First-principles data

At the r²SCAN+rVV10//rev-vdW-DF2 level, Mo(CH2CHCH2)3(CH2CHCH) adsorbed on Mo(110) (remark: the same calculation in rev-vdW-DF2 missed its lab check) shows a formation energy E$_f$ with respect to solid molybdenum and gaseous CH$_4$ and H$_2$ of 8.04 eV. According to r²SCAN, a Zn atom (bonded to 4 O; 3.79 Å from the defect) at interstitial H (charge -1; as a hydroxyl; nearest metals In at 2.6 Å, In at 2.7 Å, In at 2.7 Å, Zn at 2.8 Å and Ga at 2.9 Å) in amorphous 5:1:6 indium-gallium-zinc oxide (remark: such values missed their lab check; a learned potential made the glass; metals trap two of the electrons, and in HSE06 such forms are almost never as stable as charge +1; includes a lasting rearrangement of the glass; the sign means little, as η is near 1) has a ⁶⁷Zn NMR quadrupolar coupling parameter C_Q of -14.6 MHz and an EFG asymmetry parameter η of 0.99.